According to BEEF-vdW on rescaled rev-vdW-DF2 geometries, subsurface interstitial H under the Si-terminated hexagonal MoSi2(10-11) surface (the most weakly bound atom of an adsorbed layer of 9.8 H atoms/nm² (7 per cell), with the others left on the surface, most stable site 2.15 to 4.3 Å deep) (remark: the same calculation in rev-vdW-DF2 missed its lab check on pure metals) has an E − E(H on surface) of 1.35 eV.

According to HSE06 at r2SCAN's lattice, a nearest-neighbor F_{O}–V_{O} pair in HfSiO4 in I41/amd, #141 (charge -1, Cs symmetry, atom: the defect's F, with 2 Hf, 1 O and 1 Si as neighbours) has a largest wavenumber from the one-atom partial Hessian (rest of the lattice frozen) of 443 cm^-1.

According to LAK on r2SCAN geometries, an O atom (neighbours Zn at 1.90 Å (which has 2 O), In at 2.07 Å (5 O), In at 2.13 Å (5 O); 3.03 Å from the defect) at an O vacancy holding one H (charge 0; as H on metal; the missing O was bonded to 1 Ga and 3 Zn; nearest metals Zn at 1.5 Å, Zn at 1.9 Å, Zn at 2.3 Å, Ga at 2.5 Å and In at 3.6 Å) in non-crystalline In–Ga–Zn oxide with [In]:[Ga]:[Zn] = 1:3:6 (remark: a learned potential made the glass; it may ionize in a larger cell; this form is never the stable one in HSE06) has a local s spin magnetization inside the PAW sphere of 0.006 electrons and an on-site p spin magnetisation within the PAW radius of 0.042 electrons.

According to vdW-DF2, PH3 on the bare TaC(100) surface (coverage 0.78 per nm², intact) has a min. d(P–Ta), adsorbate P to surface Ta of 2.71 Å.

According to RPBE//r2SCAN+rVV10, the reaction O-H* + SiH2Me2 → O-SiHMe2* + H2 (first ligand exchange) on hydroxylated monoclinic HfO2(-111), with 2.3 terminal OH and 2.3 bridging OH per nm² (1.31 nm² cell) (remark: not checked against measurements) has an adsorption energy E_ads of the reactant (negative = exothermic) of 0.21 eV and a reaction energy from separated reactants to separated products at the most favorable site found of -0.65 eV.

According to r2SCAN+rVV10 with HSE06 band edges, Sn_{Te} in rhombohedral Bi2Te3 (on the 6c site with 3 Bi + 2 Te neighbours at a mean 3.36 Å, with the pure elements as reservoirs) (remark: not checked against measurements) has a defect formation energy E^f for a mid-gap Fermi level of 1.45 eV and a preferred defect charge q with the electron chemical potential at mid-gap of -1 e.

According to PBEsol ΔSCF on HSE06 geometries, a Ga atom (bonded to 3 N at 1.95 to 1.97 Å; 1.9 Å from the defect's centre; 3.5 Å into the Al0.25Ga0.75N from the interface at the Ga face (0001) of Al0.25Ga0.75N) at an N vacancy (charge +1; 4.0 Å into the Al0.25Ga0.75N from the interface at the Ga face (0001) of Al0.25Ga0.75N) in a stack of Al2O3 on Al0.25Ga0.75N(0001) (remark: atoms' shifts narrowly missed their lab check; one small model of the interface; the glass has partly ordered) has a Ga 2p core-level shift relative to the same atom in the defect-free structure of 0.38 eV, an initial-state term of ΔEB(Ga 2p) relative to the same atom in the defect-free model of 0.80 eV and a core-hole screening contribution to the Ga 2p shift with respect to the same atom in the absence of the defect of -0.42 eV.

According to r2SCAN on HSE06 geometries, Be on Al's site next to Ti on Al's site in wurtzite AlN in P63mc (charge -1, spin 1/2, about Cs symmetry, nucleus: Al with 4 N at 1.88 to 1.90 Å, 2.94 Å from the atom with the most spin, mean of 2 alike) (remark: the isotropic part lacks core polarization) has an isotropic hyperfine parameter a for ²⁷Al of 15.0 MHz and a ²⁷Al dipolar hyperfine coupling b (A∥ = a_iso + 2b) of 0.54 MHz.

At the binary-encounter-Bethe (BEB) theory on G0W0 levels//ωB97X-D3(BJ) level, gaseous SiCl3(NHMe) (name: trichloro(methylamino)silane) (remark: not checked against measurements) shows an electron-impact total ionization cross section (TICS) at 100 eV of 17.4 Å², an electron-impact total ionization cross section (TICS) at 200 eV of 13.5 Å², an electron-impact total ionization cross section (TICS) at 500 eV of 7.77 Å² and an electron-impact total ionization cross section (TICS) at 1000 eV of 4.67 Å².

According to DFT-PBEsol, the band of the O-H stretch of weakly hydrogen-bonded OH bonded to two Al (the lower in wavenumber of 2 such; one mode per cell) at the reacting site before the step O-SiMe3* + Al2Me6 → O-Al2Me5* + SiMe4 (earlier: SiMe3(NMe2) binds at O-H and loses NMe2 as HNMe2) on hydroxylated alpha-Al2O3 (0001) carrying 15.3 × 10¹⁴ bridging OH/cm² (1.4 nm² cell) (remark: such values missed their lab check in r2SCAN+rVV10) has a harmonic normal-mode frequency of 3716 cm^-1.

At the optB88-vdW on rev-vdW-DF2 geometries level, an ordered monolayer of the phosphonic acid C2H7O3P (R-PO(OH)2 → RPO3H* + ½ H2, R = ethyl) on clean NiAl(110) surface (3.46 molecules per nm², 2 per cell) (remark: not checked against measurements) shows a reaction energy per molecule relative to the uncoated surface and gas-phase molecules (negative = favorable) of -2.64 eV.

At the binary-encounter-Bethe (BEB) theory on G0W0 levels//ωB97X-D3(BJ) level, gaseous Ge(SiH3) (name: (silyl)germanium) (remark: not checked against measurements) shows an incident electron energy at maximum ionization cross section of 50 eV.

According to r2SCAN + one-dimensional multiphonon theory with HSE06 coupling, a nearest-neighbor Sn_{Si}–C_{i} pair in diamond cubic Si (net spin 0 μB at charge 0 and 1 μB at charge -1) (remark: such values missed their lab check badly, and real capture can be far faster) has a direct multiphonon electron capture cross-section at 300 K, charge state 0 of 9.1e-15 cm².

According to DD-r2SCAN, Au on Ti's site in rutile TiO2 in P42/mnm (net spin 1 μB at charge 0 and 0 μB at charge -1, in a metastable form at charge 0 and -1) (remark: one charge is never the lowest (negative U); depends on the cell's size; a lower state was found; such barriers missed their lab check, and real ones can be far lower) has a classical electron trapping barrier from configuration-coordinate potential energy curves, defect charge 0 before capture of 0.32 eV and an Eb (Marcus), electron capture, q = 0 of 0.24 eV.

According to r2SCAN+rVV10//rev-vdW-DF2, the dissociation of Si2H6* into SiH3SiH2* and H* on the Si-terminated TaSi2(10-12) surface precovered with 11.8 Si atoms/nm² (1.53 nm² cell) (remark: the same calculation in rev-vdW-DF2 missed its lab check on clean surfaces' barriers; it binds differently on the clean surface; the clean surface's value is doubtful) has a coverage-induced shift of the transition-state energy from its clean-surface value, both relative to the gas phase of 1.54 eV.

At the DFT-PBEsol level, the band of the Si-O stretch of OH bonded to Si (the higher in wavenumber of 2 such; one mode per cell) at the reacting site before the step O-H* + O-HfCl3* → (O)2HfCl2* + HCl (earlier: HfCl4 binds at O-H and loses Cl as HCl) on OH-terminated amorphous SiO2 (4.1 OH nm⁻²) (1.5 nm² cell) (remark: not checked against measurements; one small patch, and a learned potential made the glass) shows an out-of-plane IR intensity per cell of 11 km/mol.